compound & symmetry & system & experimental value & theory & remark & result \\
\hline
Ba2AuIn5 & Amm2 & - & - & DFT (r2SCAN) & - & r2SCAN logarithmically averaged phonon energy ħω_log 6.8 meV; r2SCAN London penetration depth λ$_{L}$ in the clean limit 69 nm; r2SCAN superconducting coherence length in the clean limit 1153 nm; λ⟨ω²⟩ (r2SCAN) 38 meV²; depairing current density J$_{d}$ of the defect-free crystal 1.85 MA/cm² \\
Mn4C & Pm-3m & - & - & DFT (r2SCAN) & - & magnetic moment 1.1 μ_B/atom \\
Cu$_{3}$MgO$_{14}$V$_{4}$ & P1 & - & - & HSE06, on the structure from r2SCAN+U, of the electrons alone, at long wavelengths & - & birefringence magnitude 0.144; refractive index 1.963 \\
forsterite (Mg$_{2}$O$_{4}$Si) & Pnma & - & thermal conductivity 3.336 W/(m K) (forsterite, ceramic) & Boltzmann equation in r2SCAN & - & relative coherence contribution to the lattice thermal conductivity at room temperature (BTE, r2SCAN) 4.78 %; lattice thermal conductivity anisotropy κ$_{max}$/κ$_{min}$ at room temperature (r2SCAN) 2.14; lowest directional κ$_{L}$ at room temperature (r2SCAN) 6.54 W/m·K; r2SCAN average phonon linewidth-to-frequency ratio at room temperature 1.2 %; average κ$_{L}$ at room temperature (BTE, r2SCAN) 10.86 W/m·K \\
Bi$_{2}$S$_{5}$Sr$_{2}$ & P-3m1 & - & - & AMSET (on r2SCAN's bands) & - & μ$_{e}$ in the photodiode 11.7 cm² V⁻¹ s⁻¹; hole mobility in the photodiode 6.4 cm² V⁻¹ s⁻¹ \\
CaCe$_{2}$N$_{3}$ & C2/m & - & - & DFT (r2SCAN) & - & modulus of rigidity (G) 72 GPa; Young's modulus E 182 GPa \\
KPtPb4 & Immm & - & - & DFT (r2SCAN) & - & cell volume per atom 35 A^3/atom \\
Mn$_{2}$P$_{2}$Ra & I4/mmm & - & - & DFT (r2SCAN) & without scattering by spins & κ$_{L}$ (avg., isotopically pure, 300 K, r2SCAN-BTE) 5.35 W/m·K \\
In$_{3}$S (10-14) surface & R-3m & - & - & r2SCAN+rVV10 & - & E$_{vac}$ − E$_{F}$ 3.9 eV \\
Co$_{5}$Ga$_{6}$Mn & Immm & - & - & DFT (r2SCAN) & - & density ρ 8.82 g/cm³; ΔE vs. competing phases 42 meV per atom; cohesive energy (E$_{coh}$) 3.83 eV/atom; density of states at the Fermi level 0.31 per eV per atom \\
Cu$_{2}$S$_{5}$Sr$_{2}$Zr & C2/m & temperature: 900, bands: hse06, doping: 19 & - & Boltzmann transport in two models of scattering (r2SCAN's bands fitted to HSE06's, with spin-orbit coupling) & - & two-signed thermopower at 900 K 0.0 μV/K \\
MgP$_{2}$Sn & I-42d & temperature: 300 & - & r2SCAN+rVV10 & - & lattice contribution to the thermal conductivity at room temperature, maximized over direction (Boltzmann equation, r2SCAN functional) 20.40 W/m·K; κ$_{L}$ (avg., isotopically pure, 300 K, r2SCAN-BTE) 19.78 W/m·K; four-phonon scattering fraction for heat-carrying modes at room temperature from the Boltzmann transport equation with r2SCAN 7.9 %; Λ at κ$_{cum}$/κ$_{L}$ = 0.5 (r2SCAN phonon BTE, 300 K) 241.4 nm; lattice thermal conductivity κ$_{a}$ at room temperature from r2SCAN BTE calculations 17.92 W/m·K; κ$_{lat}$,b (300 K, BTE, r2SCAN) 17.92 W/m·K \\
BiNiO$_{3}$ & P2$_{1}$/c & - & - & r2SCAN+rVV10 & - & formation energy -1.2 eV/atom \\
TiSi2O6 & C2/c & - & - & hybrid DFT (HSE06) & - & theoretical bandgap 5.2 eV \\
Ge$_{2}$LaPdRh & P4/nmm & - & - & DFT (r2SCAN) & - & formation energy -0.9 eV/atom \\
Sc$_{4}$Se$_{3}$Si & I4/mmm & - & - & DFT (r2SCAN) & - & B$_{0}$ 85 GPa \\
Co$_{7}$Ge & Cmmm & - & - & Meep, on r2SCAN & - & wire-grid extinction ratio (ER) at λ = 248 nm 20.5 dB; wire-grid polarizer transmittance at 248 nm 43 % \\
HRbSn & P2$_{1}$/m & - & - & r2SCAN+rVV10 & - & cell volume per atom 30 A^3/atom \\
Pd5B & C2/m & (001) surface & - & DFT (r2SCAN) & - & E$_{vac}$ − E$_{F}$ 4.9 eV \\
ordered Cd$_{0.5}$Zn$_{0.5}$Te & I-42d & - & - & r2SCAN+rVV10 & - & density ρ 5.72 g/cm³; ΔE vs. competing phases 3 meV per atom; cohesive energy (E$_{coh}$) 2.51 eV/atom \\
Al$_{4}$BeCl$_{2}$Na$_{8}$O$_{24}$Si$_{7}$ & P-4 & - & - & DFT (r2SCAN) & - & cell volume per atom 15 A^3/atom \\
C$_{3}$HfTa$_{2}$ (010) surface & Immm & - & - & DFT (r2SCAN) & - & surface energy γ 1.8 J m⁻² \\
AlO$_{6}$Ta$_{2}$ & P4$_{2}$/mnm & - & - & r2SCAN0 & - & theoretical bandgap 2.5 eV \\
AlCrO$_{3}$ & R-3 & temperature: 300 & - & Boltzmann equation in the hybrid HSE06 & - & phonon ⟨Γ/ω⟩ at room temperature (HSE06, BTE) 0.65 %; off-diagonal fraction κ$_{OD}$/κ$_{L}$ at room temperature from phonon Boltzmann transport at the HSE06 level 0.97 % \\
NiRh$_{2}$Si$_{2}$Y & Imma & - & - & DFT (r2SCAN) & - & B$_{0}$ 181 GPa \\
Mg2ZnAs2 & P3m1 & (10-11) surface & - & r2SCAN+rVV10 & - & surface energy γ 0.7 J m⁻² \\
LiNSr (101) surface & P4$_{2}$/mmc & - & - & r2SCAN+rVV10 & - & E$_{vac}$ − E$_{VBM}$ 2.1 eV \\
CuLuO$_{3}$ & Pnma & - & - & r2SCAN+U+rVV10 & - & cell volume per atom 11 A^3/atom \\
Dy$_{3}$Se$_{2}$ & R-3m & - & - & r2SCAN+rVV10, for the best-conducting or the mean polarisation & above a zero of ε1 at 0.74 eV that is too damped to count & first plasmon energy E$_{p}$ (best-conducting or mean polarisation) 13.68 eV \\
NiSi$_{2}$Tm & Cmcm & - & - & DFT (r2SCAN) & 4f moments left out & magnetic moment 0.0 μ_B/atom \\
Cr$_{2}$MnSe$_{4}$ & C2/m & - & - & DFT (r2SCAN) & without scattering by spins & lattice thermal conductivity κ$_{a}$ at room temperature from r2SCAN BTE calculations 2.87 W/m·K; κ$_{lat}$,b (300 K, BTE, r2SCAN) 5.90 W/m·K; κ$_{L}$ along c at room temperature (r2SCAN-BTE) 4.23 W/m·K; κ$_{L}$ (avg., isotopically pure, 300 K, r2SCAN-BTE) 4.29 W/m·K; lattice contribution to the thermal conductivity at room temperature, maximized over direction (Boltzmann equation, r2SCAN functional) 5.90 W/m·K \\
CaPdIn4 & Cmcm & (010) surface & - & DFT (r2SCAN) & - & surface energy γ 0.8 J m⁻² \\